Simulation summary

Zr2Cu2Al(001) surface [Cmmm, orthorhombic] | DFT (r2SCAN) | surface energy σ 1.89 J m⁻²
MgPd2Sn2(113) surface [Pmmn, orthorhombic] | DFT (r2SCAN) | surface energy σ 0.91 J m⁻²
chalcopyrite LiGaTe2(101) surface | r2SCAN+rVV10 | surface energy σ 0.47 J m⁻²
GeAs2Te4(0001) surface [R3m, rhombohedral] | r2SCAN+D4 | surface energy σ 0.14 J m⁻²
beta-Ta(001) surface [P42/mnm, tetragonal] | DFT (r2SCAN) | surface energy σ 2.76 J m⁻²; vs measured: Ta (bcc, Im-3m): mean surface energy 2.8 J/m²
Zr5Co4Ni [P4/mmm], (203) surface | DFT (r2SCAN) | surface energy σ 2.31 J m⁻²
FeGeSi30(113) surface [P1, triclinic], spin-unpolarized | DFT (r2SCAN) (remark: may be polar) | surface energy σ 1.55 J m⁻²
CdSb-type ZnSb(010) surface | DFT (r2SCAN) | surface energy σ 0.42 J m⁻²
ScW7Mo24 [Fm-3m], (331) surface | DFT (r2SCAN) | surface energy σ 3.27 J m⁻²
PbMg3Ga8Sn4N16 [I-4m2], (102) surface | DFT (r2SCAN) (remark: may be polar) | surface energy σ 1.55 J m⁻²
Zr3Si(510) surface [P42/n, tetragonal] | DFT (PBEsol) | surface energy σ 2.03 J m⁻²
Pd13Al2 [C2/m], (010) surface | DFT (PBEsol) | surface energy σ 1.98 J m⁻²